Computed values

At the DFT (r2SCAN) level, Ir₅Lu₆Li₁₆Na₉ (Pmm2) shows a calculated density of 4.45 g cm⁻³, an energy relative to competing phases of 27 meV per atom, a cohesive energy Ec of 2.96 eV atom⁻¹ and a total DOS at the Fermi energy of 0.43 per eV per atom.
At the r2SCAN+rVV10 level, Mo₂Tl₂O₇ (Cmce) shows a calculated density of 6.16 g cm⁻³, an energy relative to competing phases of 25 meV per atom and a cohesive energy Ec of 5.16 eV atom⁻¹.
According to DFT (r2SCAN), Mg₂CaSi₂ (P4/mmm) has a calculated density of 2.26 g cm⁻³, an energy relative to competing phases of 45 meV per atom, a cohesive energy Ec of 3.29 eV atom⁻¹ and a total DOS at the Fermi energy of 0.28 per eV per atom.
At the DFT (r2SCAN) level, calcium imide (CaNH) (R3m) shows a calculated density of 2.71 g cm⁻³, an energy relative to competing phases of 35 meV per atom and a cohesive energy Ec of 3.96 eV atom⁻¹.